Crystal  Space group  Functional  Result
monoclinic C<sub>4</sub>H<sub>11</sub>NO<sub>3</sub>S  P2<sub>1</sub>/c, monoclinic  r2SCAN+rVV10  electron effective mass along [010] 1.7 m0; electron effective mass at 18° from [10−1] 1.9 m0; electron effective mass at 9° from [101] 2.1 m0
K2VTe3O12  R-3m  r²SCAN  conduction-band effective mass parallel to the ab plane 1.5 m0; electron effective mass along [001] 1.1 m0
tetragonal TiSr<sub>2</sub>O<sub>3</sub>F<sub>2</sub>  P4/nmm, tetragonal  r²SCAN  conduction-band effective mass parallel to the ab plane 0.62 m0
Rb2NaPaS4  P2/m  r2SCAN+rVV10  electron effective mass along [010] 3.2 m0
monoclinic Ag<sub>6</sub>W<sub>3</sub>O<sub>20</sub>Te<sub>4</sub>  C2/c, monoclinic  r²SCAN  electron mass 26° off the ab-plane normal 3.6 m0; electron effective mass at 9° from [10−1] 6.6 m0; electron effective mass along [010] 13 m0
triclinic C<sub>4</sub>H<sub>5</sub>N<sub>3</sub>BrCl  P-1, triclinic  r2SCAN+rVV10  electron effective mass at 20° from [111] 3.1 m0; electron effective mass at 9° from [01−1] 7.2 m0; electron effective mass in a direction tilted 5 degrees from the a axis 18 m0
NpO2(IO3)  Pna21  r²SCAN  electron effective mass along [010] 15 m0; electron effective mass along [001] 17 m0
tetragonal Cr<sub>2</sub>Sr<sub>2</sub>CsF<sub>11</sub>  I4/mmm, tetragonal  r2SCAN+U  conduction-band effective mass parallel to the ab plane 8.4 m0; electron effective mass along [001] 2.8 m0
NaTl2PaTe4  P2/m  r2SCAN+rVV10  electron effective mass at 2° from [101] 4.2 m0; electron effective mass along [010] 5.0 m0; electron effective mass at 7° from [10−1] 38 m0
monoclinic NpIn<sub>3</sub>Br<sub>7</sub>  Cm, monoclinic  r2SCAN+rVV10  electron effective mass along [010] 5.2 m0; electron effective mass in a direction tilted 10 degrees from the a axis 12 m0; electron mass 10° off the ab-plane normal 20 m0
monoclinic SbNS  P2<sub>1</sub>/c, monoclinic  r2SCAN+rVV10  electron effective mass along [010] 0.33 m0; electron effective mass along [001] 0.78 m0
triclinic Cu<sub>2</sub>NaTeCl<sub>8</sub>  P-1, triclinic  r2SCAN+rVV10  electron effective mass at 3° from [111] 1.3 m0; m<sub>e</sub>* at 12° from b 8.1 m0
tetragonal VLi<sub>2</sub>RbSe<sub>4</sub>  I-42m, tetragonal  r2SCAN+rVV10  conduction-band effective mass parallel to the ab plane 2.1 m0; electron effective mass along [001] 0.92 m0
triclinic C<sub>10</sub>H<sub>10</sub>Cl<sub>2</sub>HgN<sub>6</sub>O<sub>2</sub>  P-1, triclinic  r2SCAN+rVV10  electron effective mass at 17° from [1−10] 6.8 m0; electron effective mass at 16° from [110] 11 m0; electron mass 10° off the ab-plane normal 18 m0
orthorhombic TlF<sub>3</sub>  Pnma, orthorhombic  r²SCAN  electron effective mass along [010] 0.32 m0; electron effective mass along a 0.32 m0; electron effective mass along [001] 0.33 m0
rhombohedral Sr<sub>6</sub>N<sub>2</sub>Te<sub>3</sub>  R-3c, rhombohedral  r2SCAN+rVV10  conduction-band effective mass parallel to the ab plane 0.57 m0; electron effective mass along [001] 0.48 m0
fergusonite NbLaO<sub>4</sub>  -  r²SCAN  electron effective mass along [001] 1.2 m0; electron effective mass m* parallel to the reciprocal axis a* 2.2 m0; electron effective mass along [010] 2.7 m0
rhombohedral RuRb<sub>2</sub>Te<sub>3</sub>O<sub>12</sub>  R-3m, rhombohedral  r²SCAN  conduction-band effective mass parallel to the ab plane 3.4 m0; electron effective mass along [001] 36 m0
orthorhombic C<sub>12</sub>H<sub>8</sub>Br<sub>2</sub>N<sub>4</sub>Ni  Fdd2, orthorhombic  r2SCAN+rVV10  electron effective mass along [001] 1.2 m0
tetragonal VKCl<sub>4</sub>  I4<sub>1</sub>/amd, tetragonal  r2SCAN+U+rVV10  conduction-band effective mass parallel to the ab plane 10 m0; electron effective mass along [001] 2.2 m0
CsRb3Mg2Pb2  Pm  r²SCAN  electron effective mass along [010] 0.11 m0; electron effective mass in a direction tilted 9 degrees from the a axis 0.13 m0; electron mass 9° off the ab-plane normal 0.16 m0
C21H14N4  P-1  r2SCAN+rVV10  electron effective mass at 10° from [01−1] 6.2 m0; electron effective mass at 14° from [1−1−1] 7.9 m0; electron effective mass at 23° from [110] 12 m0
hexagonal Ba<sub>3</sub>Ca<sub>2</sub>P<sub>3</sub>O<sub>12</sub>F  P6<sub>3</sub>/m, hexagonal  r²SCAN  conduction-band effective mass parallel to the ab plane 0.55 m0; electron effective mass along [001] 0.52 m0
monoclinic C<sub>5</sub>H<sub>11</sub>MnNO<sub>6</sub>  Cc, monoclinic  r2SCAN+U+rVV10  electron mass 24° off the ab-plane normal 7.0 m0; electron effective mass along [010] 14 m0; electron effective mass at 2° from [10−1] 14 m0